| formula | system | theory | remark | result |
|---|---|---|---|---|
| hydroxylated monoclinic ZrO2(-111), with 4.5 bridging OH per nm² | C atom (bonded to 3 H and C; one of 2 alike) of intact adsorbed acetylacetone (enol), coverage 0.75 per nm² | HSE06 ΔSCF on r2SCAN+rVV10 geometries | its lab check passed, but had no case like this; at best metastable, as a reacted form is lower; a bond of the surface opens | E_B(C 1s) (adsorbate-free surface E_vac = 0, calibrated to one experimental line) 289.79 eV |
| clean Ru(0001) | C atom (bonded to 3 H and C; one of 2 alike) of intact adsorbed tricarbonyl(2,3-dimethylbutadiene)ruthenium, 0.99 nm⁻² coverage | r2SCAN ΔSCF on r2SCAN+rVV10 geometries | its lab check passed, but had no case like this; at best metastable, as a reacted form is lower; the hole is probably overscreened in this small cell; a charge-transfer final state, so the main line may lie higher | binding energy E_b of the carbon 1s level with respect to the Fermi energy after calibration to one experimental line 284.97 eV |
| CH3-functionalized a-SiO2 with 4.1 Si-CH3 sites per nm² | C atom (in a molecule with no bond to the surface; bonded to N and 2 C) of intact adsorbed aniline, 0.69 nm⁻² coverage | r2SCAN ΔSCF on r2SCAN+rVV10 geometries | its lab check passed, but had no case like this; one small patch, and a learned potential made the glass | E_B(C 1s) (adsorbate-free surface E_vac = 0, calibrated to one experimental line) 290.10 eV |
| (-111)-oriented monoclinic HfO2 after surface hydroxylation (2.3 × 10¹⁴ terminal and 2.3 × 10¹⁴ bridging OH groups/cm²) | C atom (bonded to 3 H and C; one of 3 alike) of intact adsorbed NEt3, 0.76 nm⁻² coverage | r2SCAN ΔSCF on r2SCAN+rVV10 geometries | its lab check passed, but had no case like this | E_B(C 1s) (adsorbate-free surface E_vac = 0, calibrated to one experimental line) 290.29 eV |